When Lu(Y) in hexagonal Sc2Y3Sb3 (P63/mcm, #193) (substitution level 1/12) is calculated with DFT (r2SCAN), the substitution energy is 0.30 eV.